PBE0-D3(BJ) run on gas-phase reaction SiH3(NSi2H6) → SiH2(NSi2H6) + H, NSi2H6: disilylamido finished: r(Si-H), leaving ligand, reactant geometry = 1.487 Å, Σ(Wiberg-Mayer bond orders) to the leaving ligand = 0.94, inverse compliance constant of the breaking bond = 280 N/m, Q_Bader(L), L = leaving ligand, reactant geometry = -0.68 e, electronic dissociation energy to unrelaxed fragments = 390 kJ mol⁻¹